Calculated properties

When SbAs2 (C2/m) is calculated with r2SCAN+rVV10, the avg. Bader vol. (Sb) is 31.8 Å³ and the avg. Bader vol. (As) is 25.0 Å³. When CaY2Rh9 (R-3m) is calculated with r²SCAN, the avg. Bader vol. (Ca) is 12.7 Å³, the avg. Bader vol. (Y) is 14.6 Å³ and the avg. Bader vol. (Rh) is 18.2 Å³. We ran r²SCAN on YbBi2O4I (P4/mmm) and found that its avg. Bader vol. (Yb) is 12.2 Å³, its avg. Bader vol. (Bi) is 20.3 Å³, its avg. Bader vol. (O) is 13.3 Å³ and its avg. Bader vol. (I) is 39.8 Å³. When Mg2InTi3S8 (R-3m) is calculated with r²SCAN, the avg. Bader vol. (Mg) is 6.5 Å³, the avg. Bader vol. (In) is 15.1 Å³, the avg. Bader vol. (Ti) is 9.9 Å³ and the avg. Bader vol. (S) is 28.9 Å³. When Co2IrSi (F-43m) is calculated with r²SCAN, the avg. Bader vol. (Co) is 9.9 Å³, the avg. Bader vol. (Ir) is 18.1 Å³ and the avg. Bader vol. (Si) is 9.7 Å³. We ran r²SCAN on Ti3B2 (P4/mbm) and found that its avg. Bader vol. (Ti) is 10.9 Å³ and its avg. Bader vol. (B) is 13.3 Å³. When Na2Pb2USe6 (C2/m) is calculated with r2SCAN+rVV10, the avg. Bader vol. (Na) is 9.8 Å³, the avg. Bader vol. (Pb) is 25.5 Å³, the avg. Bader vol. (U) is 18.9 Å³ and the avg. Bader vol. (Se) is 36.8 Å³. When Y6Ru5Zn (Cmmm) is calculated with r²SCAN, the avg. Bader vol. (Y) is 14.7 Å³, the avg. Bader vol. (Ru) is 25.8 Å³ and the avg. Bader vol. (Zn) is 21.5 Å³. When Np2BrF6 (C2/m) is calculated with r2SCAN+U, the avg. Bader vol. (Np) is 16.9 Å³, the avg. Bader vol. (Br) is 32.0 Å³ and the avg. Bader vol. (F) is 13.2 Å³. We ran r2SCAN+rVV10 on C4H14Cl2N2O (C2/c) and found that its avg. Bader vol. (C) is 7.9 Å³, its avg. Bader vol. (H) is 4.4 Å³, its avg. Bader vol. (O) is 20.1 Å³, its avg. Bader vol. (N) is 9.8 Å³ and its avg. Bader vol. (Cl) is 32.8 Å³. When RhPt3Ga2 (Pmc21) is calculated with r²SCAN, the avg. Bader vol. (Rh) is 15.3 Å³, the avg. Bader vol. (Pt) is 17.4 Å³ and the avg. Bader vol. (Ga) is 10.1 Å³. When U(BH4)4 (Cmcm) is calculated with r2SCAN+rVV10, the avg. Bader vol. (U) is 17.2 Å³, the avg. Bader vol. (B) is 3.7 Å³ and the avg. Bader vol. (H) is 9.0 Å³. We ran r2SCAN+rVV10 on Sn4BiSbTe2 (P2/m) and found that its avg. Bader vol. (Sn) is 26.0 Å³, its avg. Bader vol. (Bi) is 33.7 Å³, its avg. Bader vol. (Sb) is 33.0 Å³ and its avg. Bader vol. (Te) is 35.8 Å³. When ordered LiIn0.5Al0.5F3 (Imm2) is calculated with r²SCAN, the avg. Bader vol. (Li) is 3.0 Å³, the avg. Bader vol. (In) is 27.6 Å³, the avg. Bader vol. (Al) is 3.0 Å³ and the avg. Bader vol. (F) is 15.2 Å³. We ran r2SCAN+U on beta-Li3CrF6 and found that its avg. Bader vol. (Li) is 3.0 Å³, its avg. Bader vol. (Cr) is 7.4 Å³ and its avg. Bader vol. (F) is 14.1 Å³. When K3EuSi2O7 (P63/mmc) is calculated with r²SCAN, the avg. Bader vol. (K) is 19.6 Å³, the avg. Bader vol. (Eu) is 14.8 Å³, the avg. Bader vol. (Si) is 2.8 Å³ and the avg. Bader vol. (O) is 17.4 Å³. When Sc8Ag2Zn (C2/m) is calculated with r²SCAN, the avg. Bader vol. (Sc) is 15.4 Å³, the avg. Bader vol. (Ag) is 39.4 Å³ and the avg. Bader vol. (Zn) is 40.0 Å³. We ran r2SCAN+rVV10 on C8H5ClN2O6 (P-1) and found that its avg. Bader vol. (C) is 8.7 Å³, its avg. Bader vol. (H) is 5.8 Å³, its avg. Bader vol. (O) is 16.1 Å³, its avg. Bader vol. (N) is 6.7 Å³ and its avg. Bader vol. (Cl) is 25.8 Å³. We ran r²SCAN on NiPdP (P-62m) and found that its avg. Bader vol. (Ni) is 10.0 Å³, its avg. Bader vol. (Pd) is 14.2 Å³ and its avg. Bader vol. (P) is 13.1 Å³. We ran r²SCAN on V2O5 (vanadium pentoxide) (Cc) and found that its avg. Bader vol. (V) is 7.2 Å³ and its avg. Bader vol. (O) is 16.0 Å³. When Sb2C4O5F12 (C2/c) is calculated with r2SCAN+rVV10, the avg. Bader vol. (Sb) is 8.7 Å³, the avg. Bader vol. (C) is 3.5 Å³, the avg. Bader vol. (O) is 14.2 Å³ and the avg. Bader vol. (F) is 15.4 Å³. We ran r²SCAN on Zr4AgAuN2 (Amm2) and found that its avg. Bader vol. (Zr) is 14.3 Å³, its avg. Bader vol. (Ag) is 21.9 Å³, its avg. Bader vol. (Au) is 25.1 Å³ and its avg. Bader vol. (N) is 12.3 Å³. When BaAcPd2P2 (P-3m1) is calculated with r²SCAN, the avg. Bader vol. (Ba) is 26.0 Å³, the avg. Bader vol. (Ac) is 23.8 Å³, the avg. Bader vol. (Pd) is 22.2 Å³ and the avg. Bader vol. (P) is 24.0 Å³. When BaNiUS4 (P-1) is calculated with r²SCAN, the avg. Bader vol. (Ba) is 26.7 Å³, the avg. Bader vol. (Ni) is 11.8 Å³, the avg. Bader vol. (U) is 19.1 Å³ and the avg. Bader vol. (S) is 26.6 Å³.